r2SCAN gives La2InO2 [I4/mmm] (+1.6% biaxial strain in the (001) plane) a computed band gap of 0.00 eV. PBEsol gives tetragonal AuBaP [I-4m2, #119] a computed band gap of 0.00 eV.